Calculated properties

Within r²SCAN+rVV10, amorphous Sb31Ge11S33Se25 (remark: a learned potential made the glass) is found to have a mass density of 4.346 g/cm³, an elastic modulus (E) of 18.421 GPa, an average number of nearest neighbors per atom of 2.583, a mean bond distance of 2.503 Å and an E<sub>form</sub> of -0.194 eV per atom.
a-Lu<sub>2</sub>O<sub>3</sub>-ZrO<sub>2</sub>-Ta<sub>2</sub>O<sub>5</sub> (33.1 mol% Lu<sub>2</sub>O<sub>3</sub> and 4.8 mol% Ta<sub>2</sub>O<sub>5</sub>, balance ZrO<sub>2</sub>) was studied in r²SCAN+rVV10 (remark: a learned potential made the glass), where its mass density equals 7.38 g/cm³.
a-Te<sub>39</sub>S<sub>32</sub>Si<sub>29</sub> was studied in r²SCAN+rVV10 (remark: a learned potential made the glass), where its mass density equals 3.47 g/cm³.
a-Se<sub>55</sub>Ge<sub>28</sub>Sb<sub>17</sub> was studied in r²SCAN+rVV10 (remark: a learned potential made the glass), where its mass density equals 4.88 g/cm³.
Within r²SCAN+rVV10, a-SnO<sub>2</sub>-ZrO<sub>2</sub>-ZnO (30 mol% ZrO<sub>2</sub> and 6 mol% ZnO, balance SnO<sub>2</sub>) (remark: a learned potential made the glass) is found to have a mass density of 6.11 g/cm³.
amorphous W58Al21Zr21 was studied in r2SCAN (remark: a learned potential made the glass), where its mass density equals 12.4 g/cm³.
Within r²SCAN+rVV10, a-Te<sub>52</sub>S<sub>40</sub>Si<sub>8</sub> (remark: a learned potential made the glass) is found to have a mass density of 4.30 g/cm³.
a-Ge<sub>34</sub>Sb<sub>34</sub>Te<sub>32</sub> was studied in r²SCAN+rVV10 (remark: a learned potential made the glass), where its mass density equals 5.769 g/cm³, its elastic modulus (E) equals 33.943 GPa, its average number of nearest neighbors per atom equals 3.120, its mean bond distance equals 2.732 Å and its E<sub>form</sub> equals 0.092 eV per atom.
Within a learned potential, a-Si<sub>0.63</sub>Sc<sub>0.29</sub>Al<sub>0.08</sub>O<sub>1.39</sub>N<sub>0.28</sub> is found to have a mass density of 2.823 g/cm³, a number density of 76.900 atoms/nm³ and a ⟨CN_cation⟩ of 4.496.
a-SiO<sub>2</sub>-Al<sub>2</sub>O<sub>3</sub> (29.9 mol% Al<sub>2</sub>O<sub>3</sub>, balance SiO<sub>2</sub>) was studied in r²SCAN+rVV10 (remark: a learned potential made the glass), where its mass density equals 2.588 g/cm³, its elastic modulus (E) equals 83.666 GPa, its ⟨CN_cation⟩ equals 4.152, its mean bond distance equals 1.703 Å and its E<sub>form</sub> equals -3.025 eV per atom.
a-Si<sub>0.81</sub>Al<sub>0.19</sub>O<sub>0.8</sub>N<sub>0.74</sub> was studied in r²SCAN+rVV10 (remark: a learned potential made the glass), where its mass density equals 2.87 g/cm³.
Within r²SCAN+rVV10, a-Al<sub>2</sub>O<sub>3</sub>-Sc<sub>2</sub>O<sub>3</sub>-HfO<sub>2</sub> (31.8 mol% Sc<sub>2</sub>O<sub>3</sub> and 13.1 mol% HfO<sub>2</sub>, balance Al<sub>2</sub>O<sub>3</sub>) (remark: a learned potential made the glass) is found to have a mass density of 3.98 g/cm³.